Simulation summary

[HSEsol] Zn15Ti16RuO48 (No. 146): E_form = -2.59 eV atom⁻¹
[r2SCAN] HoSnGe (Cmcm): E_form = -0.67 eV atom⁻¹
[HSE06] Cu3AlSiSe5 (No. 9): E_form = -0.55 eV atom⁻¹
[r2SCAN] Sc3Nb3F20 (P1): E_form = -3.65 eV atom⁻¹
[r2SCAN+rVV10] Sr2Pt2In (No. 15): E_form = -0.89 eV atom⁻¹
[r2SCAN] Hf7B10N2 (No. 187): E_form = -1.22 eV atom⁻¹
[r2SCAN] VSbO5 (No. 19): E_form = -1.99 eV atom⁻¹
[HSE06] AuAl15Ti8O40 (Pm): E_form = -3.00 eV atom⁻¹
[r2SCAN] La4AlTe3 (I4/mmm): E_form = -1.48 eV atom⁻¹
[r2SCAN] Th2AlC (No. 51), spin-paired calculation: E_form = -0.29 eV atom⁻¹
[r2SCAN] Zr13Nb3N16 (No. 187): E_form = -1.79 eV atom⁻¹
[r2SCAN] Nb2MoO8 (No. 8): E_form = -2.58 eV atom⁻¹
[r2SCAN] Hf2ZrTa2FeOs6Ir3Al5 (No. 1): E_form = -0.73 eV atom⁻¹
[r2SCAN] Hf4TaGe3 (No. 140): E_form = -0.67 eV atom⁻¹
[r2SCAN] Hf4MoGe3 (I4/mcm): E_form = -0.64 eV atom⁻¹
[r2SCAN] CuCr2Se4 (No. 227): E_form = -0.71 eV atom⁻¹
[r2SCAN] Ni2FeO4 (No. 227): E_form = -1.36 eV atom⁻¹
[r2SCAN] CuIr24O52 (No. 12): E_form = -0.87 eV atom⁻¹
[r2SCAN+U+rVV10] AgFe(CO3)(SeO3) (No. 146): E_form = -1.16 eV atom⁻¹
[r2SCAN+U] Ba4CeMn3(PO4)8 (No. 12): E_form = -2.74 eV atom⁻¹
[r2SCAN+rVV10] AsTe2 (No. 5): E_form = 0.04 eV atom⁻¹
[r2SCAN+rVV10] ScHf2Ge4VSe12 (No. 5): E_form = -0.90 eV atom⁻¹
[r2SCAN] Y2HfN3 (No. 166): E_form = -1.95 eV atom⁻¹
[r2SCAN] Gd3Sb5O12 (No. 217): E_form = -2.37 eV atom⁻¹
[r2SCAN] TiV7O16 (No. 6): E_form = -2.71 eV atom⁻¹
[r2SCAN] Zr30NiIn4CBi18 (No. 157): E_form = -0.49 eV atom⁻¹
[r2SCAN+rVV10] ScAl3N4 (No. 8): E_form = -1.66 eV atom⁻¹
[r2SCAN] RbGaF3 (No. 225): E_form = -2.74 eV atom⁻¹
[r2SCAN] Ta7Nb2Au4C6 (No. 10): E_form = -0.53 eV atom⁻¹
[r2SCAN] Ti2Re2AlC3 (No. 194): E_form = -0.52 eV atom⁻¹
[r2SCANh] Ba12Mn23BeP24 (No. 23): E_form = -1.07 eV atom⁻¹
[HSEsol] Zn7Be24GeTe32 (No. 215): E_form = -0.46 eV atom⁻¹